{"compound": "gas-phase ligand exchange TaH3Cp2 + AlCl3 → TaH3CpCl + AlCpCl2", "method": "ωB97X-D3(BJ)", "internuclear separation of the reacting Ta–C bond in the first reactant [Å]": 2.38, "Mayer bond index for the Ta-C bond that reacts in the first reactant": 2.00, "Hirshfeld atomic charge on tantalum in reactant 1 [e]": 0.25, "length of the reacting Al–Cl bond in the second reactant [Å]": 2.07, "BO_Mayer(Al–Cl) of the reacting bond in reactant 2": 1.27, "Hirshfeld charge at the Al center of the second reactant [e]": 0.54}
{"compound": "reactant complex (RC) of the protolysis Ta(CH3)3Cl2(g) + HCl(g) → Ta(CH3)2Cl3(g) + CH4(g)", "system": "calculated as a singlet", "method": "ωB97X-D3(BJ)", "Ta–C distance (bond broken in the reaction) [Å]": 2.14, "Ta-C MBO (bond broken on reaction)": 1.12, "H–Cl distance (bond broken in the reaction) [Å]": 1.29, "H-Cl MBO (bond broken on reaction)": 0.95, "Ta–Cl distance (bond formed in the reaction) [Å]": 4.01, "Mayer bond order of the Ta–Cl bond formed in the reaction": 0.06}